We ran r2SCAN meta-GGA on a B interstitial defect in C-type scandium oxide (remark: the spin is unsure; a lower state may be missing) and found that its unpaired electrons (charge +3) is 0.0, its unpaired electrons (charge +1) is 0.0, its unpaired electrons (charge 0) is 1, its unpaired electrons (charge -1) is 0.0 and its local moment on the B atom (charge 0, in its PAW sphere) is 0.18 μB.
We ran r2SCAN meta-GGA on Se substituting for O in B4 zinc oxide and found that its unpaired electrons (charge +2) is 0.0, its unpaired electrons (charge +1) is 1 and its unpaired electrons (charge 0) is 0.0.